First-principles data

Formula, Space group, Case, Theory, Remark, Result
ScZnSi, P-6m2, on the lattice of ScAuSi, r²SCAN, -, density of electronic states g(E) within roughly 0.4 eV on either side of the Fermi level 0.453 states/eV per atom
W₂Ti₂C₃Si, P-3m1, -, r²SCAN, -, density of electronic states g(E) within roughly 0.4 eV on either side of the Fermi level 0.381 states/eV per atom
Hf5Nb3N8, P2/m, -1.5% uniaxial strain along [100], revPBE, -, density of electronic states g(E) within roughly 0.4 eV on either side of the Fermi level 0.320 states/eV per atom
Nb₄CN₃, C2/m, "ordered, space group P-3m1", PBE, -, density of electronic states g(E) within roughly 0.4 eV on either side of the Fermi level 0.307 states/eV per atom; ΔE relative to the Pmm2 configuration -2.282 meV/atom
TaW₃S₈, Imm2, cell parameters taken from TaW₃Se₈, LDA, doubtful, density of electronic states g(E) within roughly 0.4 eV on either side of the Fermi level 0.205 states/eV per atom
CoNi₂B₃, C2/m, pressurized to 6 GPa, LDA, -, density of electronic states g(E) within roughly 0.4 eV on either side of the Fermi level 0.363 states/eV per atom
La2C3, I-43d, "+1.6% biaxial strain in the (001) plane, other dimensions held", PBE, -, "density of electronic states g(E) within roughly 0.4 eV on either side of the Fermi level 0.673 states/eV per atom; elastic strain energy 5.609 meV/atom; average in-plane normal stress (+ tensile, − compressive) 3.199 GPa"
CuO₂, Fd-3m, -, PBE, -, density of electronic states g(E) within roughly 0.4 eV on either side of the Fermi level 0.774 states/eV per atom; maximum site-projected spin moment 0.316 μB; relative energy E_rel (reference: Cmcm structure) -17.26 meV/atom
W₂Nb₂SSe₇, P3m1, -, GFN1-xTB (tight binding), -, density of electronic states g(E) within roughly 0.4 eV on either side of the Fermi level 0.554 states/eV per atom
NbSiC2, P3m1, -, PBEsol, -, density of electronic states g(E) within roughly 0.4 eV on either side of the Fermi level 0.321 states/eV per atom
PbSi₅C₂Ge₄, Cm, -, PBE, -, density of electronic states g(E) within roughly 0.4 eV on either side of the Fermi level 0.077 states/eV per atom
W₂MoVS₈, Pmm2, "+2% [001] uniaxial strain, lateral dimensions fixed", vdW-DF-C09, -, density of electronic states g(E) within roughly 0.4 eV on either side of the Fermi level 0.236 states/eV per atom
NiAs-type CrSb, -, (0001)-layered antiferromagnetic order, PBE, doubtful, density of electronic states g(E) within roughly 0.4 eV on either side of the Fermi level 0.361 states/eV per atom
Hf₃Zr₄N₇, C2/m, -, r²SCAN, -, density of electronic states g(E) within roughly 0.4 eV on either side of the Fermi level 0.312 states/eV per atom
Ti₂PdSi₃, C222, -, LDA, -, density of electronic states g(E) within roughly 0.4 eV on either side of the Fermi level 0.762 states/eV per atom
GeScInTe4, Cccm, -, PBE, "doubtful: the average over energy may be far from the value at the Fermi level itself, and can even change the other way", density of electronic states g(E) within roughly 0.4 eV on either side of the Fermi level 0.473 states/eV per atom
HfTaSi₄, Pmma, -, r²SCAN, -, density of electronic states g(E) within roughly 0.4 eV on either side of the Fermi level 0.346 states/eV per atom
Mn5CdS, P4/mmm, on the lattice of Mn5CdSe, r²SCAN, -, density of electronic states g(E) within roughly 0.4 eV on either side of the Fermi level 0.665 states/eV per atom; maximum site-projected spin moment 3.989 μB
Co2Ni3Si10, R-3m, -, PBE, -, density of electronic states g(E) within roughly 0.4 eV on either side of the Fermi level 0.216 states/eV per atom
Ta2Al3C4, P63/mmc, +2% uniaxial strain along [1-100], r²SCAN, -, density of electronic states g(E) within roughly 0.4 eV on either side of the Fermi level 0.132 states/eV per atom; elastic strain energy 5.186 meV/atom; applied uniaxial stress (σ > 0 for tension) 7.205 GPa
Mo₂S₂SeTe, P3m1, -, PBE, -, density of electronic states g(E) within roughly 0.4 eV on either side of the Fermi level 0.078 states/eV per atom
In5AlSb6, Immm, -, PBE, -, density of electronic states g(E) within roughly 0.4 eV on either side of the Fermi level 0.478 states/eV per atom
Nb₃Co₈Al, R3m, -, r²SCAN, -, density of electronic states g(E) within roughly 0.4 eV on either side of the Fermi level 1.033 states/eV per atom; spin polarization around the Fermi energy -16.61 %; maximum site-projected spin moment 1.579 μB
Ta₂Zr₃MoC₆, P3m1, -, LDA, -, density of electronic states g(E) within roughly 0.4 eV on either side of the Fermi level 0.309 states/eV per atom